First-principles data

According to HSE, Zr6FeIn2 (space group P-62m, No. 189) has a calculated bandgap of 0.0 eV.
At the GFN1-xTB (tight binding) level, GeSiC (space group P3m1, No. 156) (under 6 GPa pressure) (remark: without LO-TO splitting) shows a highest Γ-point phonon frequency of 694 cm-1.
At the r²SCAN+D3(BJ) level, CrIrTe (space group Cmcm, No. 63) ([010], [001] shear strain component = +1.2%) shows an average nearest-neighbor distance of 2.482 Å, a shortest Te–neighbor distance in the first coordination shell of 2.630 Å and a d_max from Te to its first coordination shell of 2.758 Å.
According to GFN1-xTB (tight binding), B4N2AsP (space group Pm) (remark: doubtful: the cell and its end members may not have kept one structure) has a mixing energy relative to B2NP and B2NAs in the Pmn21 structure of 21.50 meV per atom.
At the GGA-PBEsol level, SrCuGe (space group P63/mmc) (-0.8% biaxial strain in the (11-20) plane) shows a volume per atom of 23 A^3/atom.
At the r²SCAN level, ZnPbSn2P3Sb (space group P1, No. 1) (+0.5% equibiaxial strain in (100)) shows a unit-cell edge length a of 5.968 Å, a lattice parameter b of 6.220 Å, a c-axis lattice parameter of 6.921 Å, a calculated density of 5.463 g/cm^3, an average nearest-neighbor distance of 2.537 Å and a shortest Pb–neighbor distance in the first coordination shell of 2.827 Å.
According to GGA-PBEsol, NiV2Te4 (space group C2/m, No. 12) has a density of states N(E) averaged over approximately EF ± 0.2 eV of 0.803 states/eV per atom.
At the vdW-DF3-opt2 level, Ca2ZnNSb (space group P4/mmm, No. 123) shows a min. optical phonon freq. at Γ (imag. as negative) of 43.85 cm-1.
At the PET-OMat-S (machine-learned potential) level, Hf2PtNiGe2 (space group P-4m2) shows a volume per atom of 18 A^3/atom.
At the r²SCAN level, CrVO4-type GaPO4 (space group Cmcm, No. 63) (remark: without LO-TO splitting) shows a highest Γ-point phonon frequency of 1161 cm-1.
At the HSE level, Ta3NbMo2 (space group P4/mmm) shows a calculated bandgap of 0.0 eV.
According to r²SCAN, Sr2Mg3O5 (space group Immm, No. 71) (+0.8% [001] uniaxial strain) has a volume per atom of 13 A^3/atom.
According to rVV10, HfZrS2Se2 (space group Cm, No. 8) (+3% [010] uniaxial strain) has a min. optical phonon freq. at Γ (imag. as negative) of 56.74 cm-1.
At the MS-PBEl level, FeCuS (space group P4/nmm) shows a density of states N(E) averaged over approximately EF ± 0.2 eV of 0.443 states/eV per atom.
At the PET-OMat-S (machine-learned potential) level, BiO2 (space group C2/c, No. 15) (-0.8% [100] uniaxial strain) shows a min. optical phonon freq. at Γ (imag. as negative) of 50.61 cm-1.
According to LAK, SrCaTiPtO6 (space group I-4, No. 82) (remark: doubtful: it includes the strain energy of another functional's geometry) has a formation energy of -2.6 eV/atom.